Calculated properties

Calculations on N solute at the Σ5 (210)[001] STGB in bcc Mo (boundary loaded with 1.13 solute atoms per nm²) with r2SCAN meta-GGA (remark: this method missed its lab check) yield a segregation energy at the most favorable segregation site, referenced to the lowest-energy bulk Mo site (negative means segregation is favorable) of -2.26 eV.